First-principles data

r²SCAN+rVV10 predicts that V10S21 (P-1, triclinic) has a ρ of 3.41 g/cm3, an energy above the lowest-energy combination of other phases of 30 meV per atom, a cohesive energy (E_coh) of 4.68 eV per atom and a N(EF) of 0.19 per eV per atom.
r²SCAN+rVV10 gives CsIr4Al3Si (P4/nmm, tetragonal) a ρ of 10.59 g/cm3, an energy above the lowest-energy combination of other phases of 32 meV per atom, a cohesive energy (E_coh) of 6.05 eV per atom and a N(EF) of 0.24 per eV per atom.
r2SCAN predicts that Sr2ScHf2ON4 (R3m, rhombohedral) has a ρ of 8.00 g/cm3, an energy above the lowest-energy combination of other phases of 88 meV per atom, a cohesive energy (E_coh) of 6.23 eV per atom and a N(EF) of 0.16 per eV per atom.
HSE06 predicts that half-Heusler HfCoSb has a calculated smallest direct band-gap energy Eg,dir of 2.53 eV and a calculated fundamental gap including spin–orbit effects of 1.46 eV.
r2SCAN predicts that the (100) surface of TaMo4Si (P42/mmc) has a surface energy γ of 2.7 J/m2.
r2SCAN predicts that Rb2CdSiTe4 (I-42m) has an E_form of -0.8 eV per atom.
r2SCAN gives Ru3Pt (P-6m2, hexagonal) an E_form of 0.0 eV per atom.
r²SCAN+U+rVV10 predicts that Ni3(Se2O7)(SeO4)2 (C2/m, monoclinic) has an E_form of -0.9 eV per atom.
r2SCAN gives La4C5 (Pbam, orthorhombic) an E_form of -0.3 eV per atom.
r2SCAN predicts that Cr9S14 (P6/m, hexagonal) has a shear modulus G of 23 GPa and an elastic modulus (E) of 56 GPa.
r2SCAN gives SrTh3N4 (R-3m) a net spin moment of 0.0 μB per atom.
PBEsol predicts that CeSmN2 (R-3m, rhombohedral) (remark: 4f moments left out) has a net spin moment of 0.0 μB per atom.
the study of doping limits (r²SCAN, against HSE06's band edges) gives NiAs-type magnesium telluride (P63/mmc, hexagonal) a p-type Fermi-level pinning energy above the valence-band maximum of -0.22 eV and a depth of the n-type pinning level below the bottom of the conduction band of -0.50 eV.
r2SCAN predicts that the (100) surface plane of B4As3P (I-42m, tetragonal) has a surface energy γ of 1.8 J/m2.
r2SCAN predicts that Ba2SrNdRu2Ta2O12 (P42/nnm, tetragonal) has an E_form of -2.8 eV per atom.
r2SCAN gives Rh2InSb (Fm-3m) a net spin moment of 0.0 μB per atom.
PBEsol gives Hf3Tl2GaB3 (P321, trigonal) a bulk modulus K of 127 GPa.
r²SCAN+rVV10 predicts that a neutral N vacancy in In2AlN3 (Cc) (N-rich) has an E_form of 1.6 eV.
r²SCAN+rVV10 gives Ca2Tb2Se5 (P-3m1) a ρ of 5.37 g/cm3 and an energy above the lowest-energy combination of other phases of 51 meV per atom.
As measured, Hg5Ga2Se8 (cubic) has a density of 7.3806 g/cm³ (X-ray density). HSE06 gives Hg5Ga2Se8 (I-4m2, tetragonal) a calculated smallest direct band-gap energy Eg,dir of 0.81 eV, a calculated fundamental gap including spin–orbit effects of 0.69 eV, a ρ of 7.06 g/cm3 and an energy above the lowest-energy combination of other phases of 14 meV per atom.
r2SCAN gives the (20-21) surface plane of Al5C3N (P63/mmc, hexagonal) (remark: may be polar) a surface energy γ of 2.0 J/m2.
r²SCAN+rVV10 predicts that a neutral tellurium vacancy (VTe) in Ca6Sb2Te3 (C2/m, monoclinic) has a change in net magnetic moment per vacancy of 0.00 μB.
r2SCAN gives TiNb13ReB30 (P-6m2, hexagonal) a net spin moment of 0.0 μB per atom.
r²SCAN+rVV10 predicts that SrHo2Te4 (R-3m, rhombohedral) (element: Te) has an E_f(V_Te) at the surface of 3.89 eV.
r²SCAN+rVV10 predicts that AlRhBr2Cl4 (P-1) has a ρ of 3.48 g/cm3, an energy above the lowest-energy combination of other phases of 57 meV per atom and a cohesive energy (E_coh) of 3.44 eV per atom.
HSE06 gives Mg2ZnTeS2 (Cmc21, orthorhombic) a calculated Eg of 3.5 eV.
r2SCAN predicts that the (10-11) surface of Pt3Te8 (R-3) has a surface energy γ of 0.3 J/m2.
r²SCAN+rVV10 predicts that the (112) surface plane of Na4CuSc2In3ZrS12 (C2/m, monoclinic) has a surface energy γ of 0.5 J/m2.
In experiments on Hf3N4 (phase not stated), the bulk modulus is 227 GPa. r2SCAN gives spinel trihafnium tetranitride a bulk modulus K of 230 GPa.
r2SCAN predicts that Nb2Mo2C3 (C2/m, monoclinic) has a shear modulus G of 124 GPa and an elastic modulus (E) of 314 GPa.
r2SCAN predicts that Co4Ru2OsGa5 (P4/mmm, tetragonal) has a maximum on-site magnetic moment of 1.10 μB, a magnetization of 0.01 T and an absolute spin polarisation at the Fermi level of 14 %.
HSE06, as a correction to r²SCAN+rVV10 gives the (0001) surface plane of Dy3CdO2(BH4)2Br4F (P3, trigonal) (remark: 4f levels left out) a HSE06 ionisation potential (IP) of 8.24 eV and an E_vac − EC (HSE06) of 3.18 eV.